Calculated properties

O interstitial near SiO₂ on polar-face 4H-SiC, d = 7.2 Å into 4H-SiC, interface 1, 4H-SiC (0001) (Si face)/SiO₂, q = +2: bonded to 1 C + 2 Si, q = -2: bonded to 4 Si by TASK (remark: one site in one model; the same calculation in HSE06 missed its lab check) -> U_eff (q = -1) -3.15 eV
N_O near the Al₂O₃/Al₀.₂₅Ga₀.₇₅N(0001) interface, depth 4.7 Å in a-Al₂O₃ from interface 1 with the Ga face (0001) of Al₀.₂₅Ga₀.₇₅N, site with 3 Al neighbours by HISS (remark: one site in one model; includes a wider rearrangement of the stack; the same calculation in HSE06 missed its lab check) -> U_eff (q = +2) 2.27 eV, U_eff (q = +1) -1.09 eV, U_eff (q = 0) 1.04 eV
oxygen interstitial near the interface between orthorhombic Hf₀.₅Zr₀.₅O₂(100) and amorphous SiO₂, 5.6 Å into the orthorhombic Hf0.5Zr0.5O2 from interface 2, bonded to 2 Hf + 1 O at charge 0, bonded to 2 Hf + 1 Zr at charge -2 by r²SCAN (remark: one site in one model; the same calculation in HSE06 missed its lab check) -> U_eff (q = -1) -0.74 eV
substitutional carbon (C_Hf) near the interface in an amorphous HfO₂-on-SiO₂ stack, both layers amorphous, at a depth of 0.1 Å in amorphous SiO₂ from interface 2, 7-fold coordinated by O by r²SCAN (remark: one site in one model; includes a wider rearrangement of the stack; not converged with the cell's size; the same calculation in HSE06 missed its lab check) -> U_eff (q = 0) 3.88 eV, U_eff (q = -1) -2.02 eV, U_eff (q = -2) 2.40 eV, U_eff (q = -3) -0.88 eV